First-principles data

According to rev-vdW-DF2, a nanosheet of SiH [P-3m1, #164] (1 layer) has an enthalpy of formation of 0.10 eV atom⁻¹.

At the PET-OMat-S (machine-learned potential) level, Mo2Cr [I4/mmm] shows an enthalpy of formation of 0.07 eV atom⁻¹.

At the MACE-MPA-0 (machine-learned potential) level, HfSiC2 [Cm, #8] (remark: doubtful: it relaxed to a cell whose proportions differ from the given one's by over 8%) shows an enthalpy of formation of -0.03 eV atom⁻¹.

According to DFT-PBEsol, NiAl2 [P-3m1, #164] has an enthalpy of formation of -0.31 eV atom⁻¹.

According to PET-OMat-S (machine-learned potential), RuCoNi [P21/m] has an enthalpy of formation of 0.14 eV atom⁻¹.

According to RPBE, brizziite (NaSbO3) has an enthalpy of formation of -1.46 eV atom⁻¹.

At the DFT-PBE level, Ga3Al3As5Sb [P3m1, #156] shows an enthalpy of formation of -0.34 eV atom⁻¹.

According to DFT-PBE, LiPd2Cu [Fm-3m, #225] has an enthalpy of formation of -0.30 eV atom⁻¹.